Computed values

Compound & Symmetry & System & expt. & Method & Result \\
\hline
NbNi2Cu & P4/mmm & on the lattice of NbIr2Cu & - & WC & theoretical energy gap 0.00 eV \\
Rb5NaO2Te & P4/mmm & - & - & DFT (PBEsol) & atomic volume 34.7 Å³/atom \\
CrB-type YGe & Cmcm & +1.6% biaxial strain in the (001) plane, other dimensions held & unstrained YGe (Cmcm): band gap 0 eV (metallic, no gap) & DFT (PBEsol) & theoretical energy gap 0.00 eV \\
TaNbInC & P-3m1 & - & - & MS-PBEl & formation energy per atom -0.45 eV per atom \\
TaMo & C2/m & - & - & DFT (PBEsol) & formation energy per atom -0.16 eV per atom \\
MgZr2O5 & Cmcm & - & - & SevenNet-0+D3(BJ) (machine-learned potential) & G_Hill 53.83 GPa; E_VRH 143.2 GPa; highest zone-center phonon frequency of the computed cell 690.3 1/cm; Poisson's ratio (Hill) 0.331; longitudinal wave velocity of the polycrystalline aggregate 6.994 km/s; polycrystalline shear wave velocity 3.518 km/s \\
Pb3Sn2S3Se2 & R3m & - & - & r2SCAN meta-GGA & minimum optical phonon frequency ω_min at the Γ point (imaginary modes negative) -39.62 1/cm \\
RhAsSe & P213 & at 10 GPa & - & DFT-LDA & theoretical energy gap 1.12 eV \\